Calculations on La7CoAu2 in C2/c with DFT (r2SCAN) yield a g(EF) of 1.00 per eV per atom.